Computed values

Within PBE+D3(BJ), Cd3 Hg2 S3 Se2 (11-20) (R3m) (4.3 Å thick film) is found to have an ionization potential of 5.60 eV.
Within LDA, antimony substituting for tantalum in O4 Ta1 W1 (P-6m2) (on 1 of 4 sublattice sites) (remark: doubtful: it includes the strain energy of another functional's geometry) is found to have a substitution energy of 6.37 eV.
A neutral vanadium vacancy defect in N3 Nb2 V1 (P-6m2) (24-atom cell, μi = μi(pure element)) was studied in vdW-DF-C09 (remark: doubtful: it includes the strain energy of another functional's geometry), where its formation energy equals 4.80 eV.
Within MS2, Al1 Nb1 Ru2 (110) (P4/mmm) (8.7 Å thick film) (remark: doubtful: it includes the strain energy of another functional's geometry) is found to have a surface energy of 2.54 J/m².
rutile HfO2 (P42/mnm) was studied in r2SCAN, where its calculated widest gap near the Fermi level equals 4.545 eV and its calculated gap between filled and empty levels equals 4.545 eV. As measured, HfO2 (phase not stated) has a band gap of 5.6 eV (approximate, gate dielectric).
Within vdW-DF-C09, palladium substituting for chromium in Cr2 Mg1 S4 (Fd-3m) (with 25% palladium) (remark: doubtful: the moment doesn't fit the electron count, so bands are partly filled on this k-mesh) is found to have a net spin moment of the cell of 8.443 μB and a largest spin moment on one atom of 2.801 μB.
Al1 La1 O3 (I4/mcm) was studied in PBE, where its formation energy equals -3.28 eV per atom. When Al1 La1 O3 (perovskite, R-3c) is measured, the formation enthalpy is -1801.6 kJ/mol, or -3.7345 eV/atom (298 K).
A neutral N vacancy in Ge3N4 (I-43d) (28-atom cell) was studied in PBE+D3, where its net spin moment of the cell equals 0.924 μB and its largest spin moment on one atom equals 0.107 μB.
Within PBEsol, a neutral nitrogen vacancy defect (site 6 of 6) in Al2 In3 N6 Sc1 (P3m1) (36-atom cell, μi = μi(pure element)) is found to have a formation energy of 1.51 eV.
Within r2SCAN, a neutral C interstitial in Hf2CN (C2/m) (32-atom cell, from the pure elements) is found to have a formation energy of 4.61 eV.
Within PBEsol, Ti1 W3 (010) (Cmmm) (9.0 Å thick film) is found to have a surface energy of 3.18 J/m².
Within vdW-DF, Ag1 Al2 Cu1 (11-20) (R3m) (4.3 Å thick film) (remark: doubtful: it includes the strain energy of another functional's geometry) is found to have a surface energy of 0.97 J/m².
Sb substituting for Te (site 4 of 5) in Cd2Mn3Te5 (Cm) (1 in 15) was studied in PBEsol (remark: not the ground state; doubtful), where its substitution energy equals 1.00 eV.
Within PBEsol, zinc substituting for aluminum in Al2 Cu1 Ir1 (P4/mmm) (with 12.5% zinc) is found to have a density of states within about 0.4 eV of the Fermi level of 0.267 states/eV per atom.
Within SevenNet-0 (machine-learned potential), C1 Mo1 Ti1 (P3m1) is found to have an elastic constant C44 of 82.36 GPa, a Poisson's ratio (Hill average) of 0.304, a longitudinal speed of sound in a polycrystal of 6.943 km/s, a transverse speed of sound in a polycrystal of 3.682 km/s and an elastic Debye temperature of 523.3 K.
Tin substituting for bismuth in Bi1 O3 Ru1 (R3c) (on 1 of 6 sublattice sites) was studied in PBE, where its lattice constant a equals 5.782 Å, its lattice constant c equals 12.64 Å, its mean distance from the doped site to its 6 nearest neighbours equals 2.325 Å and its change in volume per atom equals -1.221 %.